Calculated properties

LaCuSb (P$\bar{6}$m2)
functional: DFT-r2SCAN
average net Bader charge per La atom: 1.51 e
average net Bader charge per Cu atom: -0.50 e
average net Bader charge per Sb atom: -1.01 e

SrLaRh (P3m1)
functional: r²SCAN+rVV10
imaginary part of the dielectric constant due to interband transitions at 0.5 eV: 60
imaginary part of the dielectric constant due to interband transitions at 0.75 eV: 34
imaginary part of the dielectric constant due to interband transitions at 1 eV: 26
imaginary part of the dielectric constant due to interband transitions at 1.25 eV: 19
imaginary part of the dielectric constant due to interband transitions at 1.5 eV: 16
imaginary part of the dielectric constant due to interband transitions at 2 eV: 14